DFT results

crystal; space group; theory; remark; unit cell dimension c [angstrom]
MgSn2; P-62m; PBEsol; doubtful; 5.188